Simulation summary

| Formula | Case | Theory | Remark | Ground-state q_Bader(Mo) [e] | Final-state Bader charge of Mo, including the core-hole charge [e] |
|---|---|---|---|---|---|
| (110) surface of molybdenum with a 2×1 superstructure of oxygen in threefold hollows at half-monolayer coverage | surface Mo atom (bonded to O and 10 Mo, and to 2 F of the adsorbate; 1.1 Å below the adsorbate-free surface's top heavy atom) beside intact adsorbed MoF6, surface coverage 0.89 nm⁻² | r2SCAN on r2SCAN+rVV10 geometries | partly dissociated, with a bond stretched by over 18%; at best metastable, as a reacted form is lower; a bond of the surface opens | 0.59 | 0.15 |